{"compound": "orthorhombic Al₄Sb₃P", "space_group": "Amm2", "system": "ordered Ima2 structure", "method": "SCAN", "remark": "doubtful: it includes the strain energy of another functional's geometry", "ΔE vs. P4̄3m order [meV atom⁻¹]": 9.745}